Calculated properties

We ran HSE06+SOC on kesterite BeCu2Se4Sn and found that its a-axis electrical conductivity per relaxation time σ/τ of the undoped material at 600 K is 8.5e-05 ×10¹⁸ per Ω m s, its a-axis electrical conductivity per relaxation time σ/τ of the undoped material at 900 K is 0.0067 ×10¹⁸ per Ω m s, its intrinsic electrical conductivity in the c direction divided by the relaxation time at 600 K is 7.1e-05 ×10¹⁸ per Ω m s and its intrinsic electrical conductivity in the c direction divided by the relaxation time at 900 K is 0.0054 ×10¹⁸ per Ω m s.
When galena (PbS) is calculated with HSE06+SOC, the intrinsic conductivity normalised by the relaxation time τ at 300 K is 0.0060 ×10¹⁸ per Ω m s, the intrinsic conductivity normalised by the relaxation time τ at 600 K is 0.26 ×10¹⁸ per Ω m s and the intrinsic conductivity normalised by the relaxation time τ at 900 K is 1.2 ×10¹⁸ per Ω m s.
When GePdZr (Pnma, no. 62) is calculated with r2SCAN+SOC (remark: The undoped crystal's own electrons and holes change the coefficient by 10 μV/K or more up to 10²⁰ per cm³ at 300 K, up to 10²¹ at 600 K and up to 10²¹ at 900 K, and the second set's often at heavier doping and lower temperature too. Those values, of which some even have their sign reversed, hang on the overlap, and on giving electrons and holes the same relaxation time. HSE06 gives these bands no gap), the intrinsic electrical conductivity in the c direction divided by the relaxation time at 300 K is 13 ×10¹⁸ per Ω m s, the intrinsic electrical conductivity in the c direction divided by the relaxation time at 600 K is 18 ×10¹⁸ per Ω m s and the intrinsic electrical conductivity in the c direction divided by the relaxation time at 900 K is 26 ×10¹⁸ per Ω m s.
We ran HSE06 on DyMgIn (P-62m) and found that its a-axis electrical conductivity per relaxation time σ/τ of the undoped material at 300 K is 46 ×10¹⁸ per Ω m s, its a-axis electrical conductivity per relaxation time σ/τ of the undoped material at 600 K is 46 ×10¹⁸ per Ω m s, its a-axis electrical conductivity per relaxation time σ/τ of the undoped material at 900 K is 48 ×10¹⁸ per Ω m s, its intrinsic electrical conductivity in the c direction divided by the relaxation time at 300 K is 130 ×10¹⁸ per Ω m s, its intrinsic electrical conductivity in the c direction divided by the relaxation time at 600 K is 130 ×10¹⁸ per Ω m s and its intrinsic electrical conductivity in the c direction divided by the relaxation time at 900 K is 130 ×10¹⁸ per Ω m s.